Compound  Symmetry  System  Functional  Remark  Result
monoclinic zirconium(IV) oxide  -  complex of Cl on the O site and Sc on the Zr site, charge +1, spin 1/2, on the O site with 3 Zr at a mean 2.09 Å, about C1 symmetry, nucleus: O with 2 Zr at 2.18 to 2.26 Å, 1 Sc at 2.30 Å and 1 Cl at 2.40 Å, with the most spin  r2SCAN on HSE06 geometries  this charge is never the stable one; in a test radical the isotropic part was over 25% off the all-electron value  isotropic part of the ¹⁷O hyperfine tensor -92.8 MHz; ¹⁷O anisotropic hfi parameter (A∥ − a)/2 -114 MHz
monoclinic HfO2  P21/c  Ta on Hf's site next to Zr on Hf's site, charge 0, spin 1/2, about C1 symmetry, nucleus: O with 1 Ta at 2.01 Å and 2 Hf at 2.08 to 2.13 Å, 2.01 Å from the atom with the most spin  PBEsol on HSE06 geometries  -  isotropic part of the ¹⁷O hyperfine tensor 3.70 MHz; ¹⁷O anisotropic hfi parameter (A∥ − a)/2 -2.45 MHz; C$_{Q}$(¹⁷O) -1.33 MHz; spin-up minus spin-down electron count in the atom's Voronoi cell 0.026 electrons
HfZrO4  Pc  La on Hf's site next to Y on Hf's site, polar orthorhombic phase, Hf and Zr in alternate (001) planes, charge -1, spin 1/2, about C1 symmetry, nucleus: O with 1 O at 2.13 Å, 1 Hf at 2.19 Å, 2 Zr at 2.19 to 2.28 Å and 1 Y at 2.38 Å, 2.13 Å from the atom with the most spin  r2SCAN on HSE06 geometries  this charge is never the stable one; in a test radical the isotropic part was over 25% off the all-electron value  isotropic part of the ¹⁷O hyperfine tensor -81.9 MHz; ¹⁷O anisotropic hfi parameter (A∥ − a)/2 -59.8 MHz
alpha-aluminum(III) oxide  -  complex of C on the Al site and Ge on the Al site, charge +1, spin 1/2, about C3 symmetry, nucleus: O with 1 C at 1.39 Å and 3 Al at 1.97 to 2.16 Å, 1.39 Å from the atom with the most spin, mean of 3 alike  r2SCAN on HSE06 geometries  in a test radical the isotropic part was over 25% off the all-electron value  isotropic part of the ¹⁷O hyperfine tensor -22.1 MHz; ¹⁷O anisotropic hfi parameter (A∥ − a)/2 -13.7 MHz